Simulation summary

Task: estimate the r2SCAN result for a neutral missing aluminum atom in La3AuAl3Si2 (space group P31m) (supercell of 27 atoms).
Answer: N(E) within ~0.4 eV of EF 0.427 states/eV per atom

Task: estimate the HSE06 result for a neutral platinum-on-rhodium antisite defect in Mo2RhPt (space group Pmm2) (pure-element reservoirs, 32-atom supercell) (remark: doubtful: it includes the strain energy of another functional's geometry).
Answer: formation energy E_f -0.4 eV

Task: estimate the LDA result for a (001)-oriented surface of In3Te (space group Pnma) (12.9 Å thin film).
Answer: work function φ 4.1 eV

In experiments on undoped GeS2 (amorphous), the optical gap is 3.15 eV.
Q: What does DD-r²SCANH give for a substitutional indium impurity at the germanium site (site 1 of 2) in GeS2 (germanium disulfide) (space group Fdd2) (1 in every 12 substituted)?
A: The calculated largest gap near EF is 3.422 eV, the calculated energy gap between occupied and unoccupied states is 0.433 eV, the net magnetic moment of the simulation cell (spin only) is 1 Bohr magnetons and the maximum spin magnetic moment on a single atom is 0.140 Bohr magnetons.

Task: estimate the r²SCAN+SOC result for a substitutional indium impurity at the platinum site in Pt2CuAl (space group P4/mmm) (1 in every 16 substituted).
Answer: N(E) within ~0.4 eV of EF 0.241 states/eV per atom

Q: What does PBEsol give for ZnGeSe (space group P3m1)?
A: The N(E) within ~0.4 eV of EF is 0.335 states/eV per atom.

Q: What does LDA give for a (001)-oriented surface of BaIn (space group Cmcm) (11.0 Å thin film) (remark: doubtful: it includes the strain energy of another functional's geometry)?
A: The surface energy γ is 0.7 J m-2.

Task: estimate the PBEsol result for a (10-10)-oriented surface of ThPtIn (space group P-62m) (6.5 Å thin film).
Answer: work function φ 3.2 eV

Task: estimate the r2SCAN result for a neutral missing selenium atom in a sheet of Hf2SnSe6 (supercell of 36 atoms).
Answer: electron affinity χ 5.3 eV

Q: What does TM give for a substitutional sulfur impurity at the antimony site (site 5 of 5) in In7P2Sb5 (space group P1) (1 in every 10 substituted) (remark: doubtful: it includes the strain energy of another functional's geometry)?
A: The substitution energy is -0.4 eV.

Task: estimate the PBEsol+DMFT result for a slab cut parallel to the (10-10) plane of V2W (~11 Å thick ({211} of the parent cubic lattice), outermost V replaced by Nb).
Answer: maximum long-time d-shell magnetic moment in the paramagnetic phase 0.228 Bohr magnetons, largest instantaneous d-shell magnetic moment 1.852 Bohr magnetons and quasiparticle mass renormalization 1.173

Q: What does PBEsol give for NbW3Mo (space group Fmm2) (remark: without LO-TO splitting)?
A: The highest Γ-point phonon frequency is 246 cm^-1.